{"formula": "Ca2CuFeO3Se", "sg": "P4/nmm, #129", "xc": "DFT (PBEsol)", "formation energy [eV per atom]": -1.85}
{"formula": "chromium selenide CrSe", "sg": "Cmcm, #63", "xc": "PET-OMat-S (machine-learned potential)", "formation energy [eV per atom]": -0.28}
{"formula": "La3YIn4", "sg": "P4/mmm", "xc": "BLYP", "remark": "doubtful: it includes the strain energy of another functional's geometry", "formation energy [eV per atom]": -0.40}
{"formula": "cadmium mercury zinc sulfide Cd3HgZn3S7", "sg": "R3m, #160", "xc": "r2SCAN meta-GGA", "formation energy [eV per atom]": -0.75}
{"formula": "Li2CdIn intermetallic", "sg": "Fm-3m, #225", "xc": "DFT (PBEsol)", "formation energy [eV per atom]": -0.29}
{"formula": "Cs2I3BrF2", "sg": "I4mm, #107", "xc": "r2SCAN+D3(BJ)", "remark": "doubtful: it includes the strain energy of another functional's geometry", "formation energy [eV per atom]": -1.68}
{"formula": "NaHS", "sg": "P21/m, #11", "xc": "r2SCAN meta-GGA", "formation energy [eV per atom]": -0.82, "measured": "NaHS (R-3m): formation enthalpy = -236.4 kJ/mol (298 K)"}
{"formula": "copper sulfide Cu4S3", "sg": "I41/amd, #141", "xc": "r2SCAN meta-GGA", "formation energy [eV per atom]": -0.14}
{"formula": "RbKGe2H6", "sg": "Pm, #6", "xc": "HSE06 hybrid DFT", "formation energy [eV per atom]": -0.14}
{"formula": "Hg3Pb2S2Te3", "sg": "Cm, #8", "xc": "HSE06 hybrid DFT", "remark": "doubtful: it includes the strain energy of another functional's geometry", "formation energy [eV per atom]": -0.26}
{"formula": "BaSrSn4 intermetallic", "sg": "P2/m, #10", "xc": "HSE06 hybrid DFT", "remark": "doubtful: it includes the strain energy of another functional's geometry", "formation energy [eV per atom]": -0.59}
{"formula": "Li2HgSiSSe3", "sg": "Cm", "xc": "r2SCAN+D3(BJ)", "remark": "doubtful: it includes the strain energy of another functional's geometry", "formation energy [eV per atom]": -0.89}
{"formula": "Ta2Ag3 intermetallic", "sg": "I4/mmm, #139", "xc": "DFT (PBEsol)", "formation energy [eV per atom]": 0.28}
{"formula": "Sb2InSn", "sg": "Cmmm, #65", "xc": "HSE06 hybrid DFT", "formation energy [eV per atom]": 0.02}
{"formula": "CrNi12Sn3 intermetallic", "sg": "P4/mmm, #123", "xc": "DFT (PBEsol)", "formation energy [eV per atom]": -0.17}
{"formula": "Hg4LaZn intermetallic", "sg": "Pmma, #51", "xc": "r2SCAN meta-GGA", "remark": "doubtful: it includes the strain energy of another functional's geometry", "formation energy [eV per atom]": -0.29}